When cubic TiN [Fm-3m, no. 225] ((110)[1-10] shear at a constant hydrostatic pressure of 8 GPa, other stress components relaxed, stress and strain relative to the hydrostatic state) is calculated with r2SCAN meta-GGA (remark: past the first instability in r2SCAN), the shortest interatomic distance d(Ti–N) at the highest stress for pairs that were neighbours before straining is 1.97 angstrom and the length of the longest original Ti–N bond at the stress maximum is 2.40 angstrom.
When gaseous Ti(NMe2)3(dmp) (dmp: 3-dimethylaminopropyl) is calculated with PBE0-D3(BJ), the shortest Ti–N bond distance between the central atom and a ligand is 1.907 angstrom, the r_max(Ti–N), central atom to ligand is 2.515 angstrom, the Ti-C bond distance, center to ligand is 2.134 angstrom, the IAO atomic charge at the Ti center is 1.30 e and the q(Ti) of the central atom from Bader analysis is 2.07 e.
We ran ωB97X-D3(BJ) on gaseous Ti(NEtMe)2⁺ (doublet, rearranged, cation of: bis(ethylmethylamido)titanium) and found that its d_min(Ti–N) is 1.850 angstrom.
When gaseous Ti(NHMe)(NMe2)3 is calculated with PBE0-D3(BJ), the shortest Ti–N bond distance between the central atom and a ligand is 1.895 angstrom, the r_max(Ti–N), central atom to ligand is 1.913 angstrom, the IAO atomic charge at the Ti center is 1.33 e and the q(Ti) of the central atom from Bader analysis is 2.12 e.